{"compound": "clean W(110) vs. amorphous SiO₂ with 4.1 OH/nm²", "system": "initial uptake of HfCl4 after the inhibitor 1-hexyne (100 Pa; a layer with a one-molecule gap in each cell wherever it stays), precursor at 10 Pa", "method": "transition-state theory on r2SCAN+rVV10 (no better than guessing on published processes)", "remark": "this method missed its lab check on sticking probabilities; first steps on ideal surfaces, not a film's selectivity; one patch of a glass that a learned potential made; the limits are for a further step that takes 1 s or no time; the slab has a lower form; this approach missed its lab check on selectivity; uptake on W(110) is rough", "lower limit of log10 r_uptake(W(110)) − log10 r_uptake(SiO₂) at 250 °C": -14.6, "lower limit of log10 r_uptake(W(110)) − log10 r_uptake(SiO₂) at 350 °C": -15.1, "upper bound on log10 of the uptake-rate ratio, W(110) to SiO₂, at 250 °C": -13.3, "upper bound on log10 of the uptake-rate ratio, W(110) to SiO₂, at 350 °C": -11.8}